Relaxed structures from a DFT study of these cases:
- N on Si's site with added H near the interface of Si4O5N2 on Si(001)
- N on Si's site near the interface of Si4O5N2 on Si(001)

They can include metastable forms and reference structures, such as a clean host or a free molecule. Learned potentials proposed many of the starting structures, and made any amorphous part.

A periodic cell (H6N23O54Si153, charge +3), relaxed in r2SCAN:
236
Lattice="11.5491 0 0 0 11.5491 0 -0.5436 -0.5228 28.8671" pbc="T T T"
O 10.911 7.281 0.122
O 0.409 11.348 0.348
O 3.318 11.331 0.381
Si 9.296 3.841 0.536
Si 10.309 11.415 0.496
O 5.17 6.023 0.614
Si 4.967 11.271 0.618
Si 2.19 3.564 0.655
Si 4.599 7.538 0.653
Si 5.179 3.279 0.798
Si 9.475 7.439 0.963
Si 2.297 7.584 1.02
Si 1.856 11.356 1.15
Si 9.576 1.795 1.82
O 5.585 8.087 1.836
Si 5.492 5.227 2.044
Si 9.565 9.561 1.965
Si 1.818 5.528 2.06
Si 5.511 1.477 2.156
Si 9.406 5.514 2.214
Si 1.854 1.843 2.278
Si 5.563 9.663 2.314
Si 1.843 9.403 2.414
Si 7.613 1.722 3.278
Si 11.364 1.86 3.425
Si 11.418 5.548 3.431
Si 7.423 5.588 3.414
Si 7.646 9.65 3.408
Si 3.679 5.541 3.526
Si 11.349 9.462 3.518
Si 3.729 1.719 3.653
Si 3.712 9.567 3.768
Si 7.533 7.598 4.709
Si 7.623 -0.071 4.837
Si 7.527 3.651 4.757
Si 11.393 7.491 4.82
Si 11.396 11.442 4.808
Si 11.399 3.704 4.887
Si 3.745 7.497 4.9
Si 3.736 3.681 4.96
Si 3.7 11.44 5.101
Si 9.44 7.528 6.136
Si 9.508 -0.112 6.212
Si 9.441 3.697 6.186
Si 1.77 7.533 6.192
Si 5.69 7.553 6.204
Si 1.702 -0.11 6.276
Si 1.773 3.679 6.257
Si 5.69 3.67 6.254
Si 5.726 11.434 6.272
Si 9.494 9.464 7.517
Si 1.763 1.781 7.645
Si 9.488 1.784 7.586
Si 1.785 5.628 7.593
Si 5.7 5.633 7.587
Si 9.461 5.632 7.553
Si 1.761 9.467 7.551
Si 5.687 9.473 7.587
Si 5.709 1.777 7.658
Si 3.735 1.742 8.936
Si -0.158 5.645 8.936
Si 3.741 5.641 8.928
Si -0.152 9.474 8.912
Si 3.702 9.484 8.881
Si 7.614 9.471 8.947
Si -0.168 1.777 8.969
Si 7.629 1.779 9.032
Si 7.596 5.652 8.987
Si -0.16 -0.169 10.307
Si 3.692 -0.184 10.295
Si -0.145 3.701 10.289
Si 3.767 3.676 10.252
Si -0.128 7.585 10.298
Si 3.711 7.595 10.277
Si 7.589 -0.187 10.359
Si 7.667 3.738 10.359
Si 7.628 7.581 10.353
Si 1.817 3.604 11.561
Si 5.693 3.667 11.62
Si 5.64 7.644 11.628
Si 1.761 -0.197 11.668
Si 9.512 -0.162 11.739
Si 1.791 7.558 11.674
Si 9.565 7.632 11.742
Si 5.602 11.324 11.663
Si 9.59 3.804 11.778
Si 5.742 5.668 12.836
Si 1.919 5.509 12.854
Si 1.776 1.738 13.01
Si 5.64 1.711 12.965
Si 9.471 1.806 13.035
Si 1.754 9.472 13.098
Si 9.838 5.777 13.153
Si 5.604 9.476 13.151
Si 9.505 9.51 13.205
Si 7.691 5.827 14.095
Si 3.834 5.499 14.176
Si 3.729 1.695 14.333
Si 7.517 1.727 14.378
Si -0.162 1.819 14.38
Si 3.628 9.365 14.512
Si 0.434 5.616 14.642
Si -0.103 9.53 14.598
Si 7.537 9.622 14.556
Si 7.345 3.871 15.248
Si 3.742 3.645 15.649
Si 3.222 7.228 15.6
N 1.397 6.786 15.674
Si 7.458 7.568 15.658
Si 3.72 -0.166 15.778
Si -0.236 -0.041 15.821
Si -0.255 3.644 15.858
Si 7.595 -0.001 16.066
Si 0.256 7.901 16.366
Si 9.028 3.858 16.759
Si 5.637 4.424 16.786
Si 9.511 7.107 16.819
Si 1.734 0.127 16.999
H 1.874 1.737 16.98
Si 1.797 3.384 16.958
Si 5.542 6.776 16.969
Si 5.54 -0.022 17.301
N 9.198 5.444 17.371
Si 9.621 -0.024 17.521
O 8.284 2.762 17.786
O 0.947 8.424 17.782
O 5.288 10.119 18.149
O 6.035 3.947 18.33
N 5.597 1.349 18.426
O 9.431 10.19 18.425
O 2.071 3.664 18.523
O 6.135 6.922 18.498
N 9.707 7.594 18.492
O 10.166 1.111 18.592
Si 6.873 2.583 18.615
Si 9.554 5.949 18.95
O 3.162 8.743 19.215
Si 1.527 8.526 19.326
Si 1.77 0.026 19.365
O 10.956 5.276 19.398
Si 4.279 9.92 19.435
Si 9.289 8.929 19.452
N 3.484 -0.081 19.58
Si 4.495 1.315 19.81
N 0.984 1.55 19.93
Si 7.006 7.025 19.88
N 7.683 8.631 19.981
N 1.029 10.097 19.961
Si 10.802 1.368 20.084
O 7.37 2.282 20.108
Si 1.912 3.07 20.053
N 8.337 5.864 20.109
O 1.12 7.16 20.198
N 3.449 2.528 20.603
Si 0.334 5.732 20.653
O 5.242 9.603 20.701
O 7.429 -0.352 20.757
O 10.267 9.089 20.783
O 10.1 2.567 20.911
O 1.312 4.394 20.868
H 6.017 6.821 20.937
O 10.543 0.069 21
Si 6.849 9.703 21.016
Si 7.002 1.146 21.235
Si -0.182 10.241 21.187
N 5.319 1.134 21.352
Si 8.94 5.646 21.713
N 10.702 5.914 21.943
H 2.849 0.527 22.096
Si 3.843 1.605 22.099
O 8.56 4.167 22.249
Si 9.195 2.684 22.282
O 7.971 1.615 22.438
O 8.047 6.728 22.516
O 7.153 9.266 22.557
O 0.55 10.352 22.637
Si 7.156 7.82 23.296
O 5.585 7.384 23.372
O 10.119 2.467 23.577
Si 10.934 6.195 23.649
O 3.926 2.042 23.664
H 1.282 4.815 23.659
O 10.771 7.779 24.01
Si 0.996 10.881 24.137
H 7.02 4.413 24.3
N 0.827 5.488 24.262
O 3.195 8.101 24.345
O 2.501 -0.078 24.372
O 9.62 5.57 24.397
O 0.026 0.546 24.56
Si 4.668 7.511 24.695
Si 3.562 1.026 24.926
Si 10.48 1.664 24.927
N 7.801 7.768 24.888
N 7.078 4.969 25.142
N 0.857 9.488 25.116
Si 8.359 6.102 25.273
Si 10.881 8.759 25.304
O 4.901 0.267 25.428
O 4.558 6.035 25.401
O 9.766 9.919 25.416
O 9.212 0.932 25.625
Si 2.166 8.504 25.552
N 5.354 8.63 25.816
Si 1.322 5.549 25.922
O 11.054 2.754 25.965
Si 7.039 8.84 26.019
N 7.265 10.561 26.031
O 3.013 1.931 26.154
Si 5.712 5.154 26.155
O 1.79 7.069 26.217
Si 8.896 11.019 26.238
O 2.442 4.455 26.363
Si 5.929 -0.073 26.648
O 10.862 7.903 26.673
O 2.926 9.372 26.68
N 5.077 3.677 26.785
N 8.847 6.156 26.903
Si 3.382 3.29 26.986
N -0.018 5.245 26.972
Si 4.433 9.109 27.167
O 6.49 1.304 27.303
Si -0.407 3.609 27.32
O 6.275 6.026 27.42
Si 10.439 6.504 27.377
O 7.439 8.381 27.537
O 9.243 10.998 27.837
Si 6.063 2.758 27.906
Si 7.614 6.794 27.915
N 5.087 10.549 27.884
O 0.676 2.847 28.247
O 9.839 3.573 28.249
O 4.382 7.907 28.236
O 7.389 3.457 28.518
H 1.204 7.303 28.544
N 3.171 2.997 28.726

A periodic cell (H6N23O54Si153, charge +3), relaxed in r2SCAN:
236
Lattice="11.5491 0 0 0 11.5491 0 -0.5436 -0.5228 28.8671" pbc="T T T"
O 10.919 7.28 0.117
O 0.408 11.368 0.34
O 3.311 11.34 0.356
Si 9.311 3.837 0.526
Si 10.309 11.421 0.51
O 5.16 6.04 0.612
Si 4.957 11.266 0.622
Si 2.199 3.58 0.676
Si 4.588 7.554 0.662
Si 5.187 3.29 0.819
Si 9.483 7.449 0.965
Si 2.287 7.616 1.031
Si 1.857 11.375 1.148
Si 9.569 1.803 1.82
O 5.559 8.094 1.859
Si 5.485 5.243 2.044
Si 9.562 9.577 1.966
Si 1.814 5.553 2.054
Si 5.494 1.476 2.155
Si 9.408 5.52 2.2
Si 1.851 1.853 2.278
Si 5.545 9.681 2.309
Si 1.831 9.442 2.42
Si 7.594 1.744 3.281
Si 11.353 1.885 3.432
Si 7.419 5.615 3.406
Si 11.411 5.584 3.433
Si 7.629 9.674 3.408
Si 3.672 5.578 3.53
Si 11.336 9.489 3.535
Si 3.717 1.744 3.664
Si 3.704 9.599 3.776
Si 7.508 7.625 4.707
Si 11.355 -0.068 4.823
Si 7.583 -0.041 4.847
Si 7.509 3.68 4.755
Si 11.361 7.523 4.825
Si 11.382 3.737 4.88
Si 3.714 7.532 4.899
Si 3.716 3.71 4.955
Si 3.66 -0.075 5.107
Si 9.408 7.568 6.146
Si 9.461 -0.063 6.239
Si 9.421 3.744 6.188
Si 1.74 7.568 6.197
Si 5.659 7.586 6.206
Si 1.667 -0.073 6.288
Si 5.677 -0.076 6.292
Si 1.751 3.72 6.259
Si 5.668 3.71 6.257
Si 9.442 9.504 7.535
Si 1.721 1.828 7.649
Si 9.441 1.852 7.614
Si 1.745 5.67 7.597
Si 5.657 5.669 7.594
Si 9.421 5.679 7.564
Si 1.708 9.503 7.554
Si 5.632 9.501 7.595
Si 5.648 1.828 7.679
Si 3.693 5.689 8.943
Si 11.353 5.689 8.946
Si 3.643 9.528 8.893
Si 11.354 9.519 8.923
Si 3.668 1.832 8.976
Si 11.352 1.821 8.987
Si 7.546 5.694 8.999
Si 7.552 9.511 8.963
Si 7.564 1.856 9.059
Si -0.158 -0.129 10.329
Si 3.675 -0.125 10.285
Si 3.632 3.772 10.33
Si 11.317 3.752 10.301
Si -0.176 7.635 10.309
Si 3.651 7.637 10.296
Si 7.6 -0.133 10.353
Si 7.508 3.82 10.414
Si 7.549 7.612 10.374
Si 5.611 -0.083 11.61
Si 1.784 -0.123 11.688
Si 1.662 3.741 11.675
Si 5.517 3.835 11.734
Si 9.47 3.753 11.745
Si 1.73 7.62 11.712
Si 9.505 7.638 11.73
Si 5.56 7.721 11.674
Si 9.526 -0.177 11.76
Si 1.719 1.815 13.035
Si 5.584 1.817 12.968
Si 1.486 5.664 13.033
Si 5.323 5.845 13.039
Si 9.42 1.783 13.051
Si 9.507 5.718 13.062
Si 1.878 9.533 13.114
Si 5.755 9.638 13.073
Si 9.622 9.466 13.227
Si 7.415 5.799 14.063
Si 3.685 1.896 14.331
Si -0.21 1.734 14.393
Si 7.461 1.73 14.373
Si 3.265 5.727 14.507
Si 3.859 9.695 14.453
Si 7.652 9.689 14.54
Si 0.079 9.376 14.629
Si -0.275 5.693 14.803
Si 7.263 3.855 15.276
Si 7.505 7.589 15.537
Si 3.615 3.776 15.743
N 2.651 6.959 15.661
Si -0.178 -0.165 15.81
Si 3.786 0.077 15.772
Si 11.165 3.537 15.887
Si 4.025 7.957 16.018
Si 7.641 0.025 16.077
Si 1.027 7.551 16.055
Si 9.382 6.914 16.741
Si 8.954 3.74 16.774
Si 5.592 4.447 16.829
Si 1.779 0.132 16.974
H 1.741 1.74 16.985
Si 1.691 3.373 17.012
Si 5.849 6.8 16.988
Si 5.586 0.009 17.294
N 9.147 5.324 17.405
Si 9.686 -0.062 17.482
O 1.187 8.022 17.654
O 8.205 2.666 17.8
O 5.309 10.102 18.058
N 9.805 7.523 18.313
O 5.991 3.943 18.361
O 9.527 10.139 18.369
N 5.602 1.32 18.475
O 6.287 6.915 18.539
O 10.205 1.076 18.56
O 2.003 3.598 18.574
Si 6.822 2.575 18.669
Si 9.652 5.899 18.923
O 3.287 8.634 19.138
Si 1.656 8.348 19.23
Si 1.827 -0.082 19.325
Si 9.412 8.854 19.348
O 11.042 5.228 19.378
Si 4.362 9.853 19.388
N 3.529 -0.18 19.588
N 1.107 9.934 19.826
Si 4.51 1.231 19.851
N 1.022 1.42 19.939
Si 7.141 7.029 19.92
N 7.821 8.625 19.934
Si 10.838 1.242 20.07
Si 1.916 2.962 20.09
N 8.469 5.89 20.112
O 7.324 2.328 20.169
O 1.241 7.039 20.175
N 3.465 2.443 20.619
O 5.368 9.545 20.613
O 7.487 -0.338 20.719
Si 0.404 5.649 20.668
O 10.408 8.912 20.672
O 10.594 -0.116 20.896
O 10.136 2.42 20.922
O 1.322 4.278 20.921
H 6.133 6.838 20.957
Si 6.968 9.693 20.967
Si -0.073 10.091 21.102
Si 7.017 1.132 21.26
N 5.336 1.052 21.389
Si 9.022 5.627 21.727
N 10.774 5.88 21.945
H 2.879 0.453 22.114
Si 3.861 1.539 22.133
O 8.63 4.129 22.189
Si 9.235 2.637 22.286
O 7.996 1.585 22.459
O 8.091 6.698 22.504
O 7.241 9.238 22.504
O 0.666 10.274 22.545
Si 7.203 7.806 23.282
O 5.624 7.402 23.351
O 10.146 2.469 23.59
O 3.928 2.017 23.678
H 1.261 4.732 23.699
Si 10.976 6.173 23.66
O 10.791 7.757 23.998
Si 1.032 10.834 24.08
H 7.043 4.385 24.303
N 0.862 5.467 24.269
O 3.225 8.083 24.326
O 2.516 -0.099 24.373
O 0.025 0.492 24.44
O 9.637 5.549 24.371
Si 4.702 7.502 24.683
Si 10.528 1.627 24.916
N 7.831 7.757 24.874
Si 3.571 1.004 24.951
N 7.101 4.953 25.137
N 0.879 9.459 25.076
Si 8.383 6.084 25.268
Si 10.903 8.738 25.3
O 4.919 0.252 25.432
O 4.592 6.02 25.371
O 9.788 9.895 25.427
Si 2.194 8.483 25.534
O 9.262 0.905 25.619
N 5.377 8.618 25.811
Si 1.346 5.53 25.934
O -0.413 2.695 25.958
Si 7.062 8.833 26.01
N 7.284 10.556 26.023
O 3.026 1.914 26.171
Si 5.731 5.138 26.153
O 1.816 7.053 26.206
Si 8.918 11.002 26.248
O 2.465 4.438 26.361
Si 5.946 -0.081 26.66
O 10.897 7.873 26.659
O 2.949 9.362 26.655
N 5.092 3.665 26.787
N 8.869 6.143 26.894
Si 3.398 3.278 27.007
N -0.005 5.217 26.968
Si 4.452 9.102 27.164
O 6.503 1.299 27.31
Si -0.385 3.573 27.314
O 6.294 6.023 27.405
Si 10.459 6.483 27.379
O 7.469 8.371 27.521
O 9.242 10.992 27.845
Si 6.072 2.752 27.924
Si 7.634 6.785 27.91
N 5.098 10.541 27.884
O 9.834 3.525 28.201
O 4.394 7.902 28.231
O 0.688 2.839 28.265
O 7.396 3.466 28.519
H 1.201 7.337 28.551
N 3.18 3.005 28.737

A periodic cell (H6N23O54Si153, net moment 1 μB), relaxed in r2SCAN:
236
Lattice="11.5491 0 0 0 11.5491 0 -0.5436 -0.5228 28.8671" pbc="T T T"
O 10.927 7.281 0.135
O 3.313 11.322 0.331
O 0.409 11.35 0.312
Si 10.314 11.411 0.509
Si 9.316 3.835 0.557
O 5.164 6.027 0.602
Si 4.956 11.248 0.631
Si 2.207 3.565 0.665
Si 4.584 7.536 0.662
Si 5.2 3.285 0.828
Si 9.489 7.439 0.987
Si 2.283 7.594 1.025
Si 1.858 11.354 1.133
Si 9.572 1.787 1.815
O 5.556 8.073 1.855
Si 5.483 5.235 2.045
Si 1.805 5.53 2.035
Si 9.566 9.569 1.964
Si 5.491 1.458 2.141
Si 1.85 1.831 2.246
Si 9.398 5.511 2.219
Si 5.542 9.665 2.3
Si 1.83 9.428 2.396
Si 7.591 1.723 3.27
Si 11.361 1.86 3.423
Si 7.407 5.602 3.416
Si 11.412 5.559 3.437
Si 7.628 9.651 3.398
Si 3.662 5.561 3.519
Si 11.346 9.457 3.528
Si 3.708 1.725 3.647
Si 3.7 9.573 3.761
Si 7.503 3.653 4.744
Si 7.505 7.607 4.711
Si 7.589 -0.065 4.829
Si 11.359 7.498 4.824
Si 11.364 11.453 4.803
Si 3.705 3.688 4.934
Si 11.38 3.704 4.874
Si 3.704 7.515 4.889
Si 3.651 11.455 5.078
Si 9.409 7.534 6.148
Si 5.671 -0.113 6.25
Si 9.474 -0.099 6.216
Si 5.652 3.678 6.235
Si 9.414 3.705 6.181
Si 1.738 7.537 6.2
Si 5.648 7.557 6.197
Si 1.67 -0.104 6.276
Si 1.747 3.687 6.253
Si 9.441 9.477 7.525
Si 1.721 1.792 7.641
Si 5.641 1.781 7.629
Si 9.443 1.804 7.6
Si 1.744 5.634 7.596
Si 5.652 5.633 7.574
Si 9.416 5.636 7.56
Si 1.706 9.478 7.551
Si 5.622 9.48 7.569
Si 3.685 1.768 8.945
Si 3.697 5.642 8.934
Si 11.351 5.643 8.944
Si 3.648 9.499 8.884
Si 7.539 9.483 8.933
Si 11.352 9.489 8.92
Si 7.541 1.786 9.009
Si 11.352 1.793 8.984
Si 7.534 5.641 8.978
Si -0.19 -0.155 10.325
Si 3.656 -0.163 10.294
Si 7.522 -0.172 10.344
Si -0.189 3.714 10.32
Si 3.689 3.694 10.29
Si -0.181 7.595 10.296
Si 3.655 7.604 10.274
Si 7.529 7.584 10.324
Si 7.528 3.728 10.352
Si 1.76 3.662 11.645
Si 5.567 7.671 11.644
Si 1.752 -0.161 11.685
Si 5.557 -0.169 11.678
Si 9.448 -0.166 11.712
Si 5.582 3.731 11.693
Si 9.457 3.705 11.701
Si 1.74 7.572 11.676
Si 9.466 7.614 11.674
Si 5.496 5.749 12.945
Si 5.563 1.757 13.011
Si 1.741 5.585 12.969
Si 9.523 5.678 12.977
Si 1.728 1.758 13.062
Si 9.417 1.764 13.058
Si 1.786 9.486 13.087
Si 9.452 9.485 13.131
Si 5.593 9.523 13.152
Si 7.503 5.825 14.106
Si -0.22 1.679 14.422
Si 7.462 1.738 14.396
Si 3.676 1.807 14.407
Si -0.122 5.494 14.396
Si 3.594 5.713 14.397
Si -0.133 9.393 14.454
Si 7.539 9.626 14.548
Si 3.669 9.471 14.557
Si 7.279 3.877 15.296
Si 3.605 3.774 15.732
Si 0.14 7.415 15.728
Si 7.502 7.578 15.677
Si -0.197 -0.242 15.818
Si 3.725 -0.077 15.811
Si 11.231 3.552 15.831
Si 3.398 7.534 15.969
Si 7.615 -0.005 16.073
Si 9.022 3.859 16.742
N 1.693 7.453 16.708
Si 5.573 4.463 16.822
Si 9.572 7.107 16.811
Si 1.737 0.195 17.006
H 1.7 1.698 16.969
Si 1.675 4.055 17.024
Si 5.624 6.834 17.013
Si 5.568 -0.027 17.305
N 9.24 5.441 17.375
Si 9.675 -0.074 17.498
O 8.28 2.775 17.801
O 1.382 8.472 17.766
O 5.352 10.109 18.177
N 5.633 1.341 18.447
O 6.008 3.957 18.36
O 2.039 3.562 18.543
N 9.829 7.578 18.482
O 9.485 10.176 18.46
O 10.216 1.081 18.564
Si 6.874 2.605 18.623
O 6.2 6.961 18.552
Si 9.633 5.937 18.937
Si 1.828 -0.046 19.327
O 11.009 5.236 19.425
Si 1.748 8.431 19.392
O 3.379 8.637 19.441
Si 9.398 8.896 19.451
Si 4.4 9.908 19.503
N 3.542 -0.13 19.611
Si 4.529 1.286 19.815
Si 7.093 7.042 19.907
N 1.029 1.459 19.978
N 7.795 8.633 20.009
N 1.139 9.99 19.957
Si 10.852 1.291 20.062
O 7.377 2.321 20.127
Si 1.926 2.99 20.053
N 8.419 5.878 20.114
O 1.25 7.064 20.219
N 3.478 2.485 20.615
Si 0.406 5.669 20.672
O 7.54 -0.321 20.782
O 10.37 9.006 20.797
O 5.388 9.652 20.761
O 10.599 -0.032 20.949
O 10.137 2.478 20.907
O 1.337 4.31 20.913
H 6.119 6.839 20.977
Si 6.991 9.724 21.042
Si 7.041 1.164 21.238
Si -0.084 10.17 21.164
N 5.363 1.111 21.363
Si 9.013 5.642 21.709
N 10.769 5.9 21.958
H 2.911 0.474 22.118
Si 3.882 1.57 22.102
O 8.643 4.157 22.23
Si 9.247 2.662 22.272
O 7.993 1.636 22.458
O 8.113 6.705 22.539
O 7.288 9.269 22.583
O 0.623 10.338 22.629
Si 7.232 7.817 23.305
O 5.648 7.412 23.369
O 10.167 2.448 23.573
O 3.955 2.03 23.665
H 1.313 4.791 23.676
Si 10.978 6.18 23.662
O 10.808 7.765 24.021
Si 1.036 10.869 24.136
H 7.073 4.389 24.31
N 0.868 5.473 24.275
O 3.24 8.083 24.337
O 2.534 -0.085 24.39
O 9.666 5.554 24.416
O 0.059 0.529 24.563
Si 4.719 7.505 24.691
Si 3.596 1.025 24.936
Si 10.511 1.65 24.93
N 7.847 7.753 24.905
N 7.122 4.951 25.149
N 0.892 9.473 25.112
Si 8.401 6.086 25.29
Si 10.916 8.748 25.316
O 4.934 0.262 25.433
O 4.611 6.019 25.373
O 9.801 9.908 25.43
Si 2.207 8.49 25.544
O 9.238 0.914 25.612
N 5.389 8.614 25.824
Si 1.355 5.537 25.937
O -0.488 2.748 25.97
Si 7.072 8.828 26.029
N 7.288 10.551 26.03
O 3.045 1.933 26.156
Si 5.749 5.136 26.158
O 1.825 7.06 26.211
Si 8.919 11.008 26.248
O 2.482 4.452 26.363
Si 5.949 -0.086 26.667
O 10.896 7.889 26.68
O 2.967 9.365 26.66
N 5.109 3.667 26.79
N 8.881 6.144 26.918
Si 3.411 3.286 27.012
N 0.012 5.236 26.98
Si 4.465 9.096 27.177
O 6.505 1.294 27.315
Si -0.379 3.597 27.335
O 6.307 6.024 27.41
Si 10.47 6.494 27.398
O 7.474 8.37 27.542
O 9.243 10.999 27.841
Si 6.086 2.751 27.933
Si 7.644 6.783 27.932
N 5.11 10.533 27.889
O 0.725 2.832 28.22
O 4.395 7.885 28.229
O 9.882 3.573 28.28
O 7.432 3.451 28.491
H 1.215 7.314 28.538
N 3.196 3.001 28.731

A periodic cell (H6N23O54Si153, net moment 1 μB), relaxed in r2SCAN:
236
Lattice="11.5491 0 0 0 11.5491 0 -0.5436 -0.5228 28.8671" pbc="T T T"
O 10.921 7.288 0.134
O 3.31 11.327 0.324
O 0.405 11.355 0.304
Si 10.31 11.418 0.5
Si 9.31 3.841 0.553
O 5.157 6.032 0.594
Si 4.953 11.254 0.624
Si 2.201 3.568 0.656
Si 4.579 7.543 0.655
Si 5.195 3.289 0.822
Si 9.482 7.447 0.984
Si 2.279 7.6 1.018
Si 1.854 11.359 1.125
Si 9.568 1.792 1.809
O 5.553 8.078 1.848
Si 5.477 5.239 2.037
Si 1.801 5.535 2.026
Si 9.562 9.577 1.957
Si 5.487 1.463 2.135
Si 1.845 1.835 2.237
Si 9.392 5.518 2.214
Si 5.538 9.671 2.292
Si 1.826 9.434 2.39
Si 7.587 1.728 3.264
Si 11.356 1.865 3.415
Si 7.401 5.608 3.409
Si 11.408 5.564 3.429
Si 7.623 9.657 3.391
Si 3.656 5.567 3.511
Si 11.342 9.464 3.521
Si 3.703 1.73 3.639
Si 3.696 9.579 3.753
Si 7.498 3.658 4.737
Si 7.501 7.612 4.704
Si 7.584 -0.059 4.823
Si 11.356 7.504 4.816
Si 11.359 11.459 4.797
Si 3.701 3.693 4.925
Si 11.377 3.709 4.865
Si 3.701 7.52 4.881
Si 3.646 -0.088 5.072
Si 9.406 7.538 6.14
Si 5.667 -0.107 6.244
Si 9.469 -0.093 6.211
Si 1.744 3.692 6.245
Si 5.647 3.683 6.226
Si 9.412 3.709 6.172
Si 1.734 7.542 6.192
Si 5.644 7.562 6.19
Si 1.666 -0.099 6.27
Si 9.414 5.64 7.549
Si 1.702 9.483 7.544
Si 9.437 9.481 7.518
Si 1.718 1.798 7.635
Si 5.637 1.788 7.622
Si 9.44 1.81 7.593
Si 1.741 5.638 7.587
Si 5.648 5.637 7.565
Si 5.618 9.486 7.561
Si 3.682 1.773 8.938
Si 3.693 5.647 8.926
Si 11.348 5.647 8.935
Si 3.645 9.504 8.876
Si 7.535 9.487 8.927
Si 11.348 9.493 8.913
Si 7.538 1.794 9.002
Si 11.349 1.798 8.977
Si 7.532 5.643 8.966
Si -0.192 -0.151 10.318
Si 3.655 -0.158 10.286
Si 7.522 -0.164 10.334
Si -0.193 3.72 10.313
Si 3.687 3.7 10.282
Si 7.526 3.735 10.347
Si -0.186 7.599 10.289
Si 3.649 7.608 10.267
Si 7.522 7.581 10.312
Si 1.758 3.67 11.636
Si 5.562 7.665 11.635
Si 1.751 -0.159 11.676
Si 5.56 -0.171 11.664
Si 9.447 -0.163 11.705
Si 5.578 3.737 11.688
Si 9.456 3.71 11.698
Si 1.736 7.581 11.671
Si 9.457 7.615 11.659
Si 1.734 1.765 13.048
Si 5.575 1.755 12.995
Si 1.732 5.594 12.962
Si 5.479 5.75 12.951
Si 9.513 5.685 12.971
Si 9.425 1.766 13.055
Si 1.784 9.494 13.086
Si 5.593 9.519 13.132
Si 9.444 9.483 13.114
Si 7.493 5.832 14.102
Si -0.205 1.702 14.42
Si 7.467 1.743 14.39
Si 3.688 1.818 14.383
Si -0.13 5.52 14.389
Si 3.57 5.727 14.411
Si -0.147 9.41 14.44
Si 3.676 9.48 14.548
Si 7.534 9.627 14.534
Si 7.28 3.885 15.291
Si 3.622 3.77 15.721
Si 0.127 7.436 15.723
Si 7.491 7.584 15.673
Si -0.183 -0.231 15.812
Si 3.738 -0.063 15.797
Si 11.22 3.589 15.814
Si 3.38 7.553 15.98
Si 7.619 -0.005 16.059
Si 9.018 3.867 16.742
N 1.675 7.404 16.709
Si 5.578 4.466 16.825
Si 9.561 7.116 16.81
Si 1.779 -0.235 16.997
H 1.738 1.775 16.99
Si 1.708 3.314 16.993
Si 5.614 6.841 17.011
Si 5.575 -0.026 17.297
N 9.244 5.446 17.376
Si 9.678 -0.073 17.484
O 8.28 2.779 17.796
O 1.327 8.362 17.809
O 5.36 10.111 18.17
N 5.636 1.344 18.438
O 6.012 3.961 18.361
O 10.207 1.09 18.546
O 6.2 6.96 18.547
N 9.819 7.587 18.478
O 9.482 10.184 18.454
Si 6.877 2.606 18.62
O 1.985 3.704 18.564
Si 9.637 5.946 18.939
Si 1.835 -0.064 19.305
O 11.016 5.255 19.43
Si 1.751 8.408 19.414
O 3.381 8.634 19.424
Si 9.392 8.905 19.447
Si 4.399 9.908 19.49
N 3.546 -0.126 19.6
Si 4.529 1.29 19.803
N 1.038 1.469 19.911
Si 7.093 7.044 19.902
Si 10.86 1.299 20.035
Si 1.922 3.014 20.041
N 7.788 8.637 20.003
N 1.148 9.976 19.972
O 7.381 2.32 20.122
N 8.419 5.883 20.111
O 1.267 7.056 20.275
N 3.476 2.497 20.59
Si 0.406 5.666 20.689
O 7.532 -0.32 20.779
O 10.359 9.019 20.795
O 5.38 9.653 20.754
O 10.619 -0.021 20.928
O 10.148 2.481 20.892
O 1.324 4.297 20.945
H 6.117 6.841 20.972
Si 6.983 9.725 21.037
Si 7.039 1.166 21.234
Si -0.084 10.172 21.163
N 5.359 1.122 21.354
Si 9.009 5.642 21.708
N 10.761 5.899 21.964
H 2.896 0.496 22.1
Si 3.875 1.585 22.087
O 8.644 4.152 22.22
Si 9.255 2.66 22.258
O 8.001 1.633 22.448
O 8.104 6.699 22.54
O 7.28 9.267 22.578
O 0.607 10.349 22.634
Si 7.224 7.816 23.301
O 5.641 7.413 23.364
O 10.175 2.445 23.558
O 3.949 2.038 23.652
H 1.307 4.794 23.676
Si 10.971 6.183 23.665
O 10.801 7.767 24.022
Si 1.032 10.876 24.138
H 7.07 4.39 24.311
N 0.863 5.478 24.276
O 3.233 8.088 24.332
O 2.532 -0.079 24.379
O 9.66 5.556 24.418
O 0.061 0.537 24.577
Si 4.712 7.509 24.686
Si 3.592 1.033 24.924
Si 10.507 1.657 24.925
N 7.84 7.756 24.9
N 7.117 4.956 25.148
N 0.887 9.478 25.111
Si 8.394 6.091 25.289
Si 10.911 8.754 25.314
O 4.931 0.272 25.422
O 4.604 6.025 25.371
O 9.796 9.915 25.422
Si 2.202 8.495 25.54
O 9.23 0.92 25.599
N 5.384 8.62 25.817
Si 1.35 5.544 25.936
O 11.045 2.763 25.963
Si 7.067 8.834 26.023
N 7.283 10.557 26.022
O 3.04 1.941 26.144
Si 5.743 5.142 26.156
O 1.821 7.067 26.21
Si 8.913 11.015 26.239
O 2.477 4.459 26.363
Si 5.944 -0.078 26.657
O 10.89 7.898 26.68
O 2.963 9.372 26.655
N 5.103 3.672 26.785
N 8.875 6.151 26.916
Si 3.406 3.29 27.006
N 0.007 5.245 26.979
Si 4.461 9.103 27.171
O 6.501 1.301 27.307
Si -0.387 3.606 27.33
O 6.302 6.03 27.407
Si 10.464 6.502 27.397
O 7.468 8.378 27.537
O 9.239 11.008 27.832
Si 6.081 2.756 27.927
Si 7.637 6.791 27.929
N 5.105 10.541 27.88
O 0.72 2.836 28.21
O 4.391 7.892 28.223
O 9.879 3.582 28.28
O 7.428 3.456 28.485
H 1.21 7.322 28.532
N 3.191 3.002 28.724
